Ba₂VSe₄ (#11) / r²SCAN+rVV10 / D_calc: 5.06 g/cm3 / formation energy with respect to competing phases: 3 meV atom⁻¹ / E_coh: 4.63 eV per atom
LiGdHg₃₀Se₈S₂₄ (#8) / r²SCAN+rVV10 / D_calc: 7.57 g/cm3 / formation energy with respect to competing phases: 62 meV atom⁻¹ / E_coh: 2.23 eV per atom
TlSe2 (I4/mcm) / r2SCAN / D_calc: 7.14 g/cm3 / E_coh: 2.59 eV per atom / DOS at EF: 0.807 per eV per atom
KMn₂N₂ (#139) / r2SCAN / D_calc: 3.88 g/cm3 / formation energy with respect to competing phases: 32 meV atom⁻¹ / E_coh: 3.81 eV per atom / DOS at EF: 0.82 per eV per atom
PtAg₇ (#225) / r2SCAN / D_calc: 11.67 g/cm3 / formation energy with respect to competing phases: -5 meV atom⁻¹ / E_coh: 3.25 eV per atom / DOS at EF: 0.21 per eV per atom
ordered Ba₂Hf₀.₅Ti₀.₅Se₂S₂ (#65) / r2SCAN / D_calc: 5.19 g/cm3 / formation energy with respect to competing phases: 0 meV atom⁻¹ / E_coh: 5.07 eV per atom
CsY10O10 (I4/mmm) / r²SCAN+rVV10 / D_calc: 3.95 g/cm3 / formation energy with respect to competing phases: 90 meV atom⁻¹ / E_coh: 6.48 eV per atom / DOS at EF: 0.42 per eV per atom
RbNbW₂O₉ (#35) / r2SCAN / D_calc: 6.11 g/cm3 / formation energy with respect to competing phases: -10 meV atom⁻¹ / E_coh: 6.27 eV per atom
HfZr2TiC2N2 (Cmmm) / PBEsol / D_calc: 8.32 g/cm3 / formation energy with respect to competing phases: 37 meV atom⁻¹ / DOS at EF: 0.26 per eV per atom
LaTa₃O₉ (#62) / r2SCAN / D_calc: 8.65 g/cm3 / formation energy with respect to competing phases: -3 meV atom⁻¹ / E_coh: 7.42 eV per atom
CsKZnPH (#36) / r²SCAN+rVV10 / D_calc: 3.47 g/cm3 / E_coh: 2.30 eV per atom
ordered Hf₀.₇₅Zr₀.₂₅O₂ (#111) / r2SCAN / D_calc: 9.42 g/cm3 / formation energy with respect to competing phases: 44 meV atom⁻¹ / E_coh: 7.72 eV per atom
HgCo₁₂Si₁₆O₄₁Cl₈ (#8) / r²SCAN+U+rVV10 / D_calc: 3.68 g/cm3 / formation energy with respect to competing phases: 26 meV atom⁻¹
Sr3InN3 (P63/m) / r2SCAN / D_calc: 4.87 g/cm3 / formation energy with respect to competing phases: 71 meV atom⁻¹ / E_coh: 3.77 eV per atom
BaCu₂SnSeS₃ (#40) / r2SCAN / D_calc: 4.75 g/cm3 / E_coh: 4.00 eV per atom
ZnAl₃₁As₃₁Po (#8) / r²SCANh / D_calc: 3.87 g/cm3 / formation energy with respect to competing phases: 17 meV atom⁻¹